Calculated properties

SrCa2Cu2Ge2 (R-3m) | r2SCAN | CIELAB lightness: 78 | a* value: -3 | CIE 1976 b* coordinate: -1 | C* value in CIELAB color space: 3
Hf2CuN (Cmcm) | r2SCAN | CIELAB lightness: 78 | a* value: 4 | CIE 1976 b* coordinate: 5 | C* value in CIELAB color space: 6
HfMnFe4 (F-43m, no. 216) | r2SCAN | CIELAB lightness: 82 | a* value: 0.00 | CIE 1976 b* coordinate: 5 | C* value in CIELAB color space: 5
Au4BiSb3 (Pm-3m, no. 221) | r2SCAN | CIELAB lightness: 91 | a* value: 0.00 | CIE 1976 b* coordinate: -4 | C* value in CIELAB color space: 4
SrMg2Si2 (I4/mmm, no. 139) | r2SCAN | CIELAB lightness: 76 | a* value: -3 | CIE 1976 b* coordinate: 3 | C* value in CIELAB color space: 5
Nb2Te (C2/m, no. 12) | r2SCAN | CIELAB lightness: 77 | a* value: 0.00 | CIE 1976 b* coordinate: 2 | C* value in CIELAB color space: 2
VPtGa (Cmmm) | r2SCAN | CIELAB lightness: 76 | a* value: -1 | CIE 1976 b* coordinate: 0.00 | C* value in CIELAB color space: 1
Y3PdGa5 (P-62m) | r2SCAN | CIELAB lightness: 79 | a* value: 0.00 | CIE 1976 b* coordinate: 1 | C* value in CIELAB color space: 1
Y8GaP3Te4 (R-3m, no. 166) | r2SCAN+rVV10 | CIELAB lightness: 58 | a* value: 0.00 | CIE 1976 b* coordinate: -8 | C* value in CIELAB color space: 8
AgCo4Se8 (F-43m, no. 216) | r2SCAN | CIELAB lightness: 71 | a* value: -1 | CIE 1976 b* coordinate: 0.00 | C* value in CIELAB color space: 1
NbPt3Zn2 (P4/mmm, no. 123) | r2SCAN | CIELAB lightness: 81 | a* value: 2 | CIE 1976 b* coordinate: 2 | C* value in CIELAB color space: 3
YNiAl (Pbcm) | r2SCAN | CIELAB lightness: 78 | a* value: 1 | CIE 1976 b* coordinate: 7 | C* value in CIELAB color space: 7